Computed values

Q: What does PBEsol give for silver chloride [R3m, no. 160]?
A: The elastic stiffness constant C13 is 36.80 GPa, the elastic stiffness constant C33 is 41.29 GPa, the elastic stiffness constant C44 is 1.99 GPa, the Hill-averaged Poisson ratio is 0.472, the polycrystalline longitudinal sound velocity is 3.009 km/s and the transverse elastic wave velocity in the polycrystal is 0.693 km/s.
Measurements on AgCl (cerargyrite, Fm-3m) find a Poisson's ratio of 0.41. Measurements on AgCl (rock salt, Fm-3m) find a longitudinal speed of sound of 3.114 km/s (295 K, Hill average of single-crystal elastic constants, ultrasonic pulse) and a transverse speed of sound of 1.206 km/s (300 K, Hill average of single-crystal constants, ultrasonic pulse).

Task: estimate the PBEsol result for Ag3TlGa2S6 [I-4, no. 82].
Answer: elastic stiffness constant C13 58.20 GPa, elastic stiffness constant C33 78.72 GPa, elastic stiffness constant C44 24.82 GPa, Hill-averaged Poisson ratio 0.369, polycrystalline longitudinal sound velocity 4.138 km/s and transverse elastic wave velocity in the polycrystal 1.883 km/s